DFT results

We ran DFT-LDA on CaNi2O5 (space group Cmcm) (remark: not the ground state; doubtful: it includes the strain energy of another functional's geometry) and found that its formation energy is -1.3 eV per atom.
We ran HSE06 hybrid DFT on orthorhombic Nb4W2SiGe3 (space group Amm2, #38) and found that its density of states within about 0.4 eV of the Fermi level is 0.461 states/eV per atom and its energy of mixing from Nb2WSi2 and Nb2WGe2 in the P4/mbm structure is -0.003 meV/atom.
When a neutral Se vacancy (next to 1 Mo and 2 V) in WMo2VSe8 (space group Pmm2) (24-atom cell) is calculated with HSE12s, the net spin moment of the cell is 1.996 μB and the largest spin moment on one atom is 1.897 μB.
When Sn incorporated on the Ge sublattice in hexagonal dinickel germanide (Ni2Ge) (space group P63/mmc, #194) (1 in 12) is calculated with HSE06 hybrid DFT, the substitution energy is 0.5 eV.
When the (1 0 1) tetragonal PtAu5Ag4 surface (space group P4/mmm, #123) (11.3 Å film) is calculated with GGA-PBEsol, the surface energy is 1.3 J/m².
We ran r2SCAN meta-GGA on Au incorporated on the Zn sublattice in B2 YbZn (1 in 16) (remark: doubtful) and found that its density of states within about 0.4 eV of the Fermi level is 4.396 states/eV per atom.
When a neutral Ru-site vacancy (next to 8 Al) in orthorhombic RuCoAl2 (space group Pmm2, #25) (24-atom cell) is calculated with HSE06 hybrid DFT, the density of states within about 0.4 eV of the Fermi level is 0.257 states/eV per atom.
When orthorhombic Ba2Ag4SnGe3 (space group Amm2, #38) is calculated with r2SCAN meta-GGA, the transverse speed of sound in a polycrystal is 2.109 km/s and the elastic Debye temperature is 242.4 K.
We ran optB86b-vdW on O incorporated on the N sublattice in tetragonal BaCo2N2 (space group I4/mcm, #140) (1 in 12) and found that its density of states within about 0.4 eV of the Fermi level is 0.364 states/eV per atom.
We ran DFT-LDA on the (100) surface of Cd3Hg2S3Se2 (space group C2) (18.8 Å film) and found that its theoretical smallest direct gap is 0.545 eV.
We ran GGA-PBEsol on the (0 0 1) orthorhombic Cu3ZnAl2 surface (space group Imma, #74) (6.3 Å film) and found that its theoretical band gap is 0.0 eV.
We ran PBEsol+DMFT on Heusler MnCo2Sn and found that its largest lasting moment of a d shell in the paramagnet is 3.560 μB and its largest instantaneous moment of a d shell is 3.709 μB.
We ran GGA-PBEsol on the (1 1 0) tetragonal TaCu2Zn3 surface (space group P4/mmm, #123) (6.0 Å film) and found that its surface energy is 1.9 J/m².
When the (0 1 0) monoclinic ScHf2Zr3N6 surface (space group C2/m, #12) (4.8 Å film) is calculated with r2SCAN+SOC (remark: doubtful: it includes the strain energy of another functional's geometry), the surface energy is 3.2 J/m².
We ran GGA-PBEsol on the (0 1 0) orthorhombic Ga2AsSb surface (space group Pmn21, #31) (16.7 Å film) and found that its electron affinity is 4.3 eV.
When Zn incorporated on the Fe sublattice in orthorhombic MnFe2Ga3 (space group Cmmm, #65) (1 in 12) is calculated with HSE06 hybrid DFT, the substitution energy is 0.5 eV.